Simulation summary

crystal, space group, functional, remark, ΔH_mix from the I4/mmm end members In and Sb [meV atom⁻¹]
InSb, P4/mmm, PBE, doubtful: the cell and its end members may not have kept one structure, -27.74